{"formula": "rocksalt (RS) Al0.67Sc0.33N supercell with 6.25 substitutional Be atoms per 100 cation sites and 2.08 compensating vacancies per 100 N sites", "case": "stress-free, Al29Sc16Be3N47 SQS supercell, one configuration", "xc": "r2SCAN meta-GGA", "remark": "the same calculation in r2SCAN+rVV10 missed its lab check", "energy relative to the wurtzite phase [meV per formula unit]": 152.6}
{"formula": "sphalerite-type Zn0.67Mg0.33O with Be occupying 8.33% of the cation sublattice", "case": "stress-free, Zn28Mg16Be4O48 SQS supercell, one configuration", "xc": "DFT-LDA", "remark": "not checked against measurements", "energy relative to the wurtzite phase [meV per formula unit]": 17.3}
{"formula": "Al0.83Sc0.17N:Lu (16.7 cat%), layered hexagonal structure with the layers fixed flat", "case": "stress-free, Al32Sc8Lu8N48 SQS supercell, one configuration", "xc": "DFT-LDA", "remark": "not checked against measurements", "energy relative to the wurtzite phase [meV per formula unit]": 82.9}
{"formula": "chromium-doped AlN, rocksalt phase, doping level 16.7% of cation sites", "case": "stress-free, Al40Cr8N48 SQS supercell, one configuration", "xc": "DFT (PBEsol)", "remark": "the same calculation in r2SCAN+rVV10 missed its lab check; an electronic state is unsure", "energy relative to the wurtzite phase [meV per formula unit]": -8.8}
{"formula": "AlN:Nd (8.33 cat%), layered hexagonal structure with the layers fixed flat", "case": "stress-free, Al44Nd4N48 SQS supercell, one configuration", "xc": "DFT-LDA", "remark": "not checked against measurements", "energy relative to the wurtzite phase [meV per formula unit]": 216.3}
{"formula": "strontium-doped ZnO, rocksalt phase, doping level 4.17% of cation sites", "case": "stress-free, Zn46Sr2O48 SQS supercell, one configuration", "xc": "HSE06 on r2SCAN+rVV10 geometries", "remark": "the same calculation in r2SCAN+rVV10 missed its lab check", "energy relative to the wurtzite phase [meV per formula unit]": 268.3}
{"formula": "gallium-doped Al0.83Sc0.17N, rocksalt phase, doping level 50% of cation sites", "case": "stress-free, Ga24Al16Sc8N48 SQS supercell, one configuration", "xc": "r2SCAN meta-GGA", "remark": "the same calculation in r2SCAN+rVV10 missed its lab check", "energy relative to the wurtzite phase [meV per formula unit]": 516.2}
{"formula": "sphalerite-type AlN with In occupying 8.33% of the cation sublattice", "case": "stress-free, Al44In4N48 SQS supercell, one configuration", "xc": "DFT (PBEsol)", "remark": "not checked against measurements", "energy relative to the wurtzite phase [meV per formula unit]": 36.2}